Within DFT-LDA, a (100)-oriented surface of Ti2IrSi2 (P4/mbm) (12.2 Å film) is found to have a DOS near EF (about ±0.2 eV) of 0.561 states/eV per atom.